Simulation summary

| Crystal | Symmetry | System | Functional | Isomer shift against a source in SmPd3 (Gd) [mm/s] | Quadrupole coupling (Gd) [mm/s] | Field gradient Vzz (Gd) [×10²¹ V/m²] | Field gradient's asymmetry (Gd) |
|---|---|---|---|---|---|---|---|
| tetragonal GdRu2Si2 | No. 139 | Gd-155 Moessbauer spectrometry | r2SCAN | 0.46 | -8.51 | -19.3 | 0.00 |